Calculated properties

compound & space group & theory & main component V_zz of the EFG tensor at Au [×10²¹ V/m²] & quadrupole asymmetry parameter for gold \\
\hline
hexagonal AuCuV4C2 & P-6m2 & r2SCAN & -18.7 & 0.00 \\